DFT results

Crystal, System, Functional, Result
clean (0001) facet of α-Al₂O₃, "etch step *AlCl + HCl(g) → *AlCl-Cl + H (on 1 O) (HCl splitting its H-Cl bond; once the site has reacted with 1 HCl), cell area 1.37 nm²", r²SCAN+rVV10, "r(Al-Cl) at the TS, bond formed 3.08 Å; Cl-H separation at the saddle point (bond broken in the reaction) 1.40 Å; lower bound on the imaginary frequency of the transition state 78 cm^-1"
Al(111) at a terrace loading of 5.4 Cl/nm², "etch step *AlCl2 + *Cl → AlCl3(g) (the Al is an adatom, and takes Cl from the terrace), cell area 1.10 nm²", r²SCAN+rVV10, "r(Al-Cl) at the TS, bond formed 2.85 Å; Al-Cl separation at the saddle point (bond broken in the reaction) 2.27 Å; lower bound on the imaginary frequency of the transition state 100 cm^-1"
Cl-covered NiAl(110) (1.1 Cl/nm² on the terrace), "etch step *AlCl + *Cl → AlCl2(g) (the Al is an adatom, and takes Cl from the terrace), cell area 0.92 nm²", r²SCAN+rVV10, "r(Al-Cl) at the TS, bond formed 2.92 Å; Al-Cl separation at the saddle point (bond broken in the reaction) 3.26 Å; Ni–Cl distance at the saddle point, shorter of two bonds broken by the reaction 2.58 Å; Ni-Cl interatomic distance at the saddle point, longer of two bonds the reaction breaks 4.48 Å; lower bound on the imaginary frequency of the transition state 97 cm^-1"
AlN(101̄0) with all outermost Al and N atoms singly capped by F and H respectively, "etch step *AlF + HCl(g) → *AlF-Cl + H (on 1 N) (HCl splitting its H-Cl bond), in-plane cell area of 0.93 nm²", r²SCAN+rVV10, Al-Cl distance at the transition state (a bond that the reaction forms) 2.37 Å; scissile Cl–H bond length in the transition structure 1.45 Å; lower bound on the imaginary frequency of the transition state 650 cm^-1